DFT results

RbLi2AcBr6 (R-3)
functional: r²SCAN+rVV10
energy above hull (E<sub>hull</sub>): 92 meV per atom
cohesive energy per atom: 3.65 eV atom⁻¹
mass density: 3.69 g/cm3
energy of formation including the spin-orbit interaction: -1.968 eV atom⁻¹

Ir<sub>4</sub>ScY (F-43m, #216)
functional: r2SCAN
4d-projected local density of states at the Fermi level per eV per yttrium atom: 0.46
3d-projected local density of states at the Fermi level per eV per scandium atom: 0.48
5d-projected local density of states at the Fermi level per eV per iridium atom: 0.57